When ZrLiTe2 (space group R-3m) is calculated with DFT-HSE06, the net magnetization is 0.04 Bohr magnetons per atom. We ran rev-vdW-DF2 on TaBr2F2 (space group Cmmm) and found that its computed Eg is 0.00 eV. When Li2CoRhO4 (space group R-3m) is calculated with r2SCAN+rVV10, the net magnetization is 0.00 Bohr magnetons per atom. We ran DFT-r2SCAN on K3NaW2O8 (space group P-3m1) and found that its formation energy is -2.36 eV atom⁻¹. We ran DFT-HSE06 on KH4ClF4 (space group P4/nbm) and found that its computed Eg^dir is 7.60 eV. We ran DFT-HSE06 on SnMn2SeS3 (space group Amm2) and found that its computed Eg^dir is 1.42 eV. We ran optB86b-vdW on TcW2AsSe5 (space group Cm) and found that its mean atomic volume is 20.2 A^3/atom. We ran DFT-HSE06 on KNaB2C2N2H6 (space group P-3m1) and found that its formation energy is -0.28 eV atom⁻¹. We ran derived from a calculation of effective masses (r2SCAN on HSE06's structure, without spin-orbit coupling) on KLuSe2 (space group R-3m) and found that its heavier-to-lighter carrier mean effective mass ratio (r2SCAN) is 1.32. When ordered ZrSe1.5S1.5 (space group Pm) is calculated with r2SCAN+rVV10 (remark: without LO-TO splitting), the highest-frequency Γ mode without LO–TO splitting is 528 cm⁻¹. We ran DFT-r2SCAN on CuGePSe (space group R3m) and found that its ρ(300 K) is 66.5 μΩ-cm. We ran r2SCAN+rVV10 on Lu2GeS4 (space group C2/m) and found that its electron effective mass for density of states calculations is 1.02 mₑ, its electron effective mass in the lightest direction is 0.36 mₑ, its effective electron mass mn* in the direction of largest mass is 3.24 mₑ, its energy separation to the next conduction band at the CBM is 0.63 eV, its density of states effective mass of holes mdh is 2.55 mₑ and its smallest principal effective mass of holes is 0.72 mₑ. When silver tungsten sulfide (Ag2WS4) (space group I-42m) is calculated with rev-vdW-DF2, the mean atomic volume is 24.2 A^3/atom. We ran PBEsol, harmonic on CuCaSb (space group P6_3/mmc) (element: Sb) and found that its minimum PBEsol ω_opt at Γ (< 0 if imaginary) is 37 cm⁻¹, its highest zone-centre vibrational frequency in PBEsol neglecting LO–TO splitting is 221 cm⁻¹, its minimum phonon wavenumber over wave vectors that double the unit cell (DFT-PBEsol, negative when imaginary) is 44 cm⁻¹, its PBEsol minimum phonon frequency ω_min (negative if imaginary, otherwise set to 0) is 0 cm⁻¹, its maximum lattice vibrational frequency at the PBEsol level is 222 cm⁻¹ and its average phonon frequency (PBEsol) is 134 cm⁻¹. We ran r2SCAN+rVV10 on La3NbSb5 (space group P63/mcm) and found that its formation energy is -1.08 eV atom⁻¹. We ran DFT-r2SCAN on La2Hg2Cd12Zn3 (space group R-3m) and found that its ρ is 9.00 g cm⁻³, its decomposition energy (negative if stable) is 37 meV per atom, its cohesive energy (E_coh) is 1.59 eV atom⁻¹ and its total DOS at the Fermi energy is 0.27 per eV per atom.